DFT results

derived from AMSET without the carriers' screening of phonons (r2SCAN's bands fitted to HSE06's, with spin-orbit coupling), and from the phonons' Boltzmann equation (r2SCAN+rVV10) predicts that Ba3SbBO3 (space group P6_3/mmc) has a peak figure of merit with holes at 900 K for the lattice scaled from 300 K of 0.369.
DFT (r2SCAN) predicts that SrCuF4 (space group I4/mcm) has a density of 4.45 g/cm³, an energy above competing phases of -11 meV/atom and a cohesive energy of 4.59 eV/atom.
DFT (r2SCAN) gives Sc2Ni6C (space group P4/mmm) a net moment of 0.0 μB per atom.
DFT (r2SCAN) gives LuPtSn (space group P-62m) a shear modulus of 62 GPa and a Young's modulus of 159 GPa.
r2SCAN+rVV10 predicts that the (001) surface of strontium dialuminate (SrAl4O7) (space group C2/c) has a surface energy of 1.6 J/m².
r2SCAN, with independent particles gives NaTl-type LiGa a film's extinction coefficient k at 193 nm of 2.15, a film's refractive index n at 193 nm of 0.40 and a thickness for an optical density of 3 at 193 nm of 55 nm.
DFT (PBEsol) gives chalcopyrite magnesium silicon arsenide (temperature: 300) a lattice thermal conductivity along c at 300 K by the Boltzmann equation in PBEsol of 10.90 W/(m K).
DFT (r2SCAN) gives CuSc5S8 (space group F-43m) a shear modulus of 28 GPa and a Young's modulus of 75 GPa.
DFT (r2SCAN) gives the (11-1) surface of Ca5Au2 (space group C2/c) a work function of 2.8 eV.
r2SCAN+rVV10 predicts that the (112) surface of RbReO4 (space group I41/a) has a surface energy of 0.3 J/m².
G₀W₀@r2SCAN (with r2SCAN's spin-orbit coupling added) gives potassium perbromate (KBrO4) (space group I4_1/a) a calculated least direct gap by G0W0 with spin-orbit coupling of 7.77 eV and a calculated excess of the least direct gap over the band gap by G0W0 with spin-orbit coupling of 0.08 eV.
DFT (r2SCAN) predicts that the (11-2) surface of LiNb2O5 (space group Cc) has a surface energy of 0.8 J/m².